Calculated properties

HISS predicts that Co3Ag3Sn2 (P-4m2) has a theoretical energy band gap of 0.00 eV.
DFT-r2SCAN predicts that Cu2 Ge1 S3 (Imm2, no. 44) (+1% equibiaxial strain in (001)) has an electronic density of states near the Fermi level (within about 0.2 eV) of 0.070 states/eV per atom.
PBEsol+D3 predicts that Al4 Ba1 (I4/mmm, no. 139) has an electronic density of states near the Fermi level (within about 0.2 eV) of 0.267 states/eV per atom.
DFT-HSE06 gives Hg3 Mg1 Se1 Te3 (P3m1, no. 156) a theoretical energy band gap of 0.19 eV.